DFT results

optB88-vdW//rev-vdW-DF2 gives the elementary step SiH$_{2}$Cl$_{2}$* → SiHCl$_{2}$* + H* on NiSi(111) (Ni/Si termination, CH$_{2}$CHCH$_{2}$ precoverage 1.7 nm⁻²) (periodic surface cell of 1.16 square nanometres) (remark: the same calculation in rev-vdW-DF2 missed its lab check on clean surfaces' barriers; the saddle is mainly another motion than the bond's breaking) an activation barrier from the adsorbed reactant of 0.24 eV, a reverse activation barrier from the separately adsorbed products of 1.52 eV, an energy of the transition state relative to the gas-phase reactant of -0.29 eV and an energy of the transition state less that on the clean surface, both relative to the gas of -0.07 eV.
rev-vdW-DF2 gives the reaction CoCp(CO)2* → CoCp(CO)* + CO* on Si-terminated CoSi2(111) precovered with 8.1 Cl per nm² (1.49 nm² cell) (remark: this method missed its lab check on clean surfaces' barriers; the surface itself rearranges) an activation barrier from the adsorbed reactant of 1.53 eV and an energy of the transition state relative to the gas-phase reactant of 1.06 eV.
r2SCAN+rVV10//rev-vdW-DF2 gives the decomposition of the OH adsorbate to H and O adatoms on mixed Al/Ru-terminated RuAl(110) (remark: the same calculation in rev-vdW-DF2 missed its lab check; the slab's lower magnetic state isn't used) an activation barrier from the adsorbed reactant of 0.90 eV.
RPBE//rev-vdW-DF2 gives adsorbed CH$_{3}$NH$_{2}$ → adsorbed CH$_{3}$NH + adsorbed H on η2-CuAl(001) with Al/Cu termination, lattice axes labelled so that b < c < a an activation barrier from the adsorbed reactant of 1.10 eV and an energy of the transition state relative to the gas-phase reactant of 0.30 eV.
RPBE//rev-vdW-DF2 gives HCOOH* → COOH* + H* on Mo(110) precovered with 2.9 (CH$_{3}$)$_{3}$CN/nm² (periodic surface cell of 1.75 square nanometres) (remark: the reactant is unbound in this method, so this means little) an activation barrier from the adsorbed reactant of 0.00 eV.
r2SCAN+rVV10//rev-vdW-DF2 predicts that the reaction Ti(C6H6)2* → Ti(cyclo[CCHCHCHCHCH])(C6H6)* + H* on Si-terminated C54-TiSi2(111) precovered with 8.8 Si per nm² (1.82 nm² cell) (remark: the same calculation in rev-vdW-DF2 missed its lab check on clean surfaces' barriers; the search may have missed a lower arrangement of the layer) has an activation barrier from the adsorbed reactant of 1.27 eV, an energy of the transition state relative to the gas-phase reactant of -0.98 eV and an energy of the transition state less that on the clean surface, both relative to the gas of -0.43 eV.
r2SCAN+rVV10//rev-vdW-DF2 predicts that the reaction Ti(CH3CH(CH3)O)3(CH3C(CH3)O)* → Ti(CH3CH(CH3)O)3* + CH3C(CH3)O* on Si/Ti-terminated Ti5Si3(0001) (remark: the same calculation in rev-vdW-DF2 missed its lab check; run without spin, with rev-vdW-DF2's change with spin added; the program warned about an electronic state) has an activation barrier from the adsorbed reactant of 0.32 eV.
optB88-vdW//rev-vdW-DF2 gives the reaction SiCl3CH3* → SiCl2CH3* + Cl* on Co(0001) (remark: the same calculation in rev-vdW-DF2 missed its lab check; further bonds break past the saddle) an activation barrier from the adsorbed reactant of 0.61 eV and an energy of the transition state relative to the gas-phase reactant of 0.03 eV.
rev-vdW-DF2 gives the reaction HI* → H* + I* on Ru(0001) precovered with 2.5 acac per nm² (1.59 nm² cell, acac: acetylacetonate) (remark: this method missed its lab check on clean surfaces' barriers; an adsorbed state may be short-lived; only a state on top of the layer, and a chemisorbed one may have been missed; the layer rearranges into a higher form than its reference, and a lower one may exist; a lower path, on which other bonds change too, may exist; the saddle is mainly another motion than the bond's breaking) an activation barrier from the adsorbed reactant of 0.48 eV.
RPBE//rev-vdW-DF2 predicts that the fragmentation of acac* into CH$_{3}$C(O)CHC(CH$_{2}$)O* and H* on the Al-terminated (100) surface of NiAl (acac: acetylacetonate) has an activation barrier from the adsorbed reactant of 0.73 eV.
RPBE//rev-vdW-DF2 gives the decomposition of surface-bound CHCHCH to surface-bound C$_{2}$H$_{2}$ and CH on aluminum-terminated Ni$_{2}$Al$_{3}$(10$\bar{1}$1) (remark: a much lower path may exist) an activation barrier from the adsorbed reactant of 1.53 eV.
RPBE//rev-vdW-DF2 gives the reaction Pt(CH3)2(CO)2* → Pt(CH3)(CO)2* + CH3* on Si-terminated PtSi(011) (axes b < a < c) precovered with 5.7 Cl per nm² (periodic surface cell of 1.58 square nanometres) (remark: the surface itself rearranges; the reactant is unbound in this method, so this means little) an activation barrier from the adsorbed reactant of 3.30 eV.
optB88-vdW//rev-vdW-DF2 gives the reaction N2H4* → 2 NH2* on Ir(111) precovered with 1.9 hfac per nm² (1.61 nm² cell, hfac: hexafluoroacetylacetonate) (remark: the same calculation in rev-vdW-DF2 missed its lab check on clean surfaces' barriers; the barrier may be too low, as DFT didn't follow the whole path) an activation barrier from the adsorbed reactant of 0.48 eV.
optB88-vdW//rev-vdW-DF2 gives Cl elimination from adsorbed SiBr$_{3}$Cl to adsorbed SiBr$_{3}$ on Si-terminated ZrSi$_{2}$(021) (lattice axes c < a < b) (remark: the same calculation in rev-vdW-DF2 missed its lab check; DFT didn't follow the whole path) an activation barrier from the adsorbed reactant of 0.25 eV and an energy of the transition state relative to the gas-phase reactant of -0.35 eV.
RPBE//rev-vdW-DF2 predicts that the reaction Cu(cyclo[CH2CH2CHCHCH2CHCHCH])(hfac)* → Cu(hfac)* + cyclo[CH2CH2CHCHCH2CHCHCH]* on Al/Cu-terminated θ-CuAl2(101) (hfac: hexafluoroacetylacetonate) (remark: a bond is so stretched that an adsorbate may be little more than its pieces) has an activation barrier from the adsorbed reactant of 0.10 eV.
rev-vdW-DF2 gives dissociation of adsorbed Si$_{2}$H$_{6}$ into 2 SiH$_{3}$* on Co/Si-terminated CoSi(100) precovered with 3.4 CO nm⁻² (periodic surface cell of 1.17 square nanometres) (remark: this method missed its lab check on clean surfaces' barriers; it may split as it lands) an activation barrier from the adsorbed reactant of 0.53 eV.
rev-vdW-DF2 gives the reaction Rh(cyclo[CCHCHCHCH])(C2H4)2* → Rh(C2H4)2* + cyclo[CCHCHCHCH]* on Rh(100) (remark: this method missed its lab check; an adsorbate's ring lies on the surface, and has nearly left its metal; the saddle has no imaginary mode on a rigid slab) an activation barrier from the adsorbed reactant of 0.56 eV.
rev-vdW-DF2 predicts that the decomposition of SiHI$_{2}$* to SiI$_{2}$* + H* over silicon-terminated Mo$_{3}$Si(110) with preadsorbed fluorine (14.8 atoms/nm²) (periodic surface cell of 1.35 square nanometres) (remark: this method missed its lab check on clean surfaces' barriers; the surface itself rearranges; the layer rearranges into a higher form than its reference, and a lower one may exist; the layer has a lower arrangement that the search missed; may include a further rebuilding of the surface) has an activation barrier from the adsorbed reactant of 0.42 eV.
optB88-vdW//rev-vdW-DF2 predicts that the reaction Si$_{3}$H$_{8}$* → SiH$_{3}$SiH$_{2}$SiH$_{2}$* + H* on Si-terminated tetragonal MoSi$_{2}$(112) precovered with 9.7 CO per nm² (periodic surface cell of 1.24 square nanometres) (remark: the same calculation in rev-vdW-DF2 missed its lab check on clean surfaces' barriers; the surface itself rearranges; the layer rearranges into a lower form than its reference; the layer has a lower arrangement that the search missed; counts from the reactant's rearranged layer; the top may be too high, as its layer is in a higher form than the reactant's; may include a further rebuilding of the surface; the top lies below the separated reactants or products) has an activation barrier from the adsorbed reactant of 0.87 eV.
RPBE//rev-vdW-DF2 predicts that the reaction Hf(MeCp)(CH3)* → Hf(MeCp)* + CH3* on Si-terminated HfSi(210) (axes b < c < a) has an activation barrier from the adsorbed reactant of 1.38 eV.
rev-vdW-DF2 predicts that the reaction Si3H8* → SiH3SiH2SiH2* + H* on Si-terminated MnP-type RhSi(011) (axes b < a < c) precovered with 4.4 PF3 per nm² (1.58 nm² cell) (remark: this method missed its lab check on clean surfaces' barriers; it may split as it lands; the saddle has no imaginary mode on a rigid slab) has an activation barrier from the adsorbed reactant of 0.04 eV.
RPBE//rev-vdW-DF2 predicts that the reaction SiF2(CH3)2* → SiF2CH3* + CH3* on Pt(111) (remark: the reactant is unbound in this method, so this means little) has an activation barrier from the adsorbed reactant of 1.66 eV.
optB88-vdW//rev-vdW-DF2 predicts that the dissociation SiH$_{2}$Cl$_{2}$* → SiH$_{2}$Cl* + Cl* on the mixed Ru/Si-terminated RuSi(110) surface (CsCl structure) precovered with 3.1 PF$_{3}$ per nm² (periodic surface cell of 0.97 square nanometres) (remark: the same calculation in rev-vdW-DF2 missed its lab check on clean surfaces' barriers; it may split as it lands; the barrier may be too high, as the path starts above the reactants' lowest state) has an activation barrier from the adsorbed reactant of 0.72 eV.
optB88-vdW//rev-vdW-DF2 gives the reaction Zr(cyclo[CCHCHCHCH])CpCl2* → ZrCpCl2* + cyclo[CCHCHCHCH]* on Al-terminated D023-ZrAl3(110) (remark: the same calculation in rev-vdW-DF2 missed its lab check) an activation barrier from the adsorbed reactant of 0.39 eV.